First-principles data

At the r2SCAN+rVV10 level, trigonal Sm₂O₂Se(01-11)/tetragonal CuGaS₂(101) shows a work of separation of 0.570 J/m², a shortest interatomic distance across the interface of 1.96 Å and an interface dipole potential of -0.832 eV.